crystal & system & theory & remark & result \\
\hline
bare (111) face of copper & reaction HfCl4 → HfCl3* + Cl* at a full inhibitor layer of trichloro(propyl)silane (bound by Si(nPr)Cl3 → SiC3H7Cl2* + Cl*; 2.0 per nm²), less one molecule per cell,, 1.48 nm² surface unit cell, gas-phase pressure of 10 Pa & transition-state theory on rev-vdW-DF2//r2SCAN+rVV10 & not checked against measurements; with estimated vibrations & Arrhenius activation energy of the reaction from the adsorbed state (250 °C) 0.44 eV; log10 of the rate constant of the reaction from the adsorbed state in s⁻¹ (250 °C) 8.9; log10 of the reverse rate constant in s⁻¹ (250 °C) 10.3; log10 of the forward rate per site in s⁻¹, ignoring the reverse reaction (250 °C) 4.1 \\
interstitial H in amorphous InGaZnO4 of low density (4.75 g/cm³) & charge -1, as a hydroxyl whose O is bonded to Ga at 1.90 Å, Zn at 2.07 Å, In at 2.52 Å, with the next O 2.28 Å from H & r2SCAN & a learned potential made the glass; this method's wavenumbers just missed their lab check & harmonic O-H stretch wavenumber 3628 cm-1; O-H bond length 0.972 Å; Bader charge of H 0.61 e \\